Calculated properties

| Formula | System | Method | Remark | Result |
|---|---|---|---|---|
| sublimation Sn2(OiPr)2Cl2(s) → Sn2(OiPr)2Cl2(g) | molecular solid, P21/c, 2 f.u. per primitive cell | r2SCAN-D4//rev-vdW-DF2 | the same calculation in rev-vdW-DF2 missed its lab check on differences between like compounds; the molecule's bonding changes as it leaves the crystal | static sublimation energy without vibrational contributions 125.5 kJ mol⁻¹; ΔH_subl at T = 298 K 120.9 kJ mol⁻¹; D4 contribution to ΔE_sub (static) 62.0 kJ mol⁻¹ |
| clean (0001) face of Al2O3 in the alpha phase | Al atom (in C4H10AlO; bonded to O and C, and to 3 O of the surface) of reacted AlMe2(OiPr) (split into C4H10AlO (on Al and O) and CH3 (on Al)), θ = 0.73 nm⁻² | r2SCAN ΔSCF on r2SCAN+rVV10 geometries | its lab check passed, but had no case like this; other products may be lower | ΔBE(Al 2p3/2) vs. the substrate peak 1.32 eV; Al 2p3/2 initial-state shift vs. the substrate line 1.28 eV; Al 2p3/2 core-level shift from the substrate line (final-state part only) 0.04 eV |
| an O vacancy with added 2 Cl near the interface of amorphous SiO2 on amorphous InGaZnO4 | 0.8 Å into the amorphous InGaZnO4 from interface 1 | HSE06 | one site in one model; this method missed its lab check | A_iso(35Cl) of the atom with the highest spin population, q = +1 13.0 MHz |
| wurtzite Ga0.75Sc0.25N with In on 2.08% of the cation sites | stress-free, one quasi-random Ga35Sc12InN48 cell | r²SCAN | not checked against measurements | a-axis lattice parameter 3.279 Å; cell length c 5.221 Å |